Computed values

When gaseous ZrH3Cl (name: chlorotrihydridozirconium) is calculated with ωB97X-D3(BJ), the Zr-H distance (center to ligand) is 1.841 Å, the Zr-Cl distance is 2.314 Å, the Cl-Zr-H angle is 109 degrees and the H-Zr-H angle is 110 degrees. We ran ωB97X-D3(BJ) on gaseous ZrH2⁺ (doublet, cation of: zirconium dihydride) and found that its Zr-H distance (center to ligand) is 1.799 Å and its H-Zr-H angle is 113 degrees. When gaseous ZrH2 is calculated with PBE0-D3(BJ) (remark: a ground state's spin is unsure), the Zr-H distance (centre to ligand) is 1.859 Å, the intrinsic atomic orbital charge on the central Zr is 0.67 e and the Bader charge on the central Zr is 1.15 e. We ran ωB97X-D3(BJ) on gaseous ZrHF2⁻ (singlet, anion of: difluorohydridozirconium) and found that its Zr-H distance is 1.918 Å, its Zr-F distance (center to ligand) is 1.957 Å, its F-Zr-F angle is 124 degrees and its F-Zr-H angle is 118 degrees. We ran ωB97X-D3(BJ) on gaseous ZrHCl2⁻ (triplet, anion of: dichlorohydridozirconium) (remark: a ground state's spin is unsure) and found that its Zr-H distance is 1.928 Å, its Zr-Cl distance (center to ligand) is 2.448 Å, its Cl-Zr-Cl angle is 137 degrees and its Cl-Zr-H angle is 111 degrees.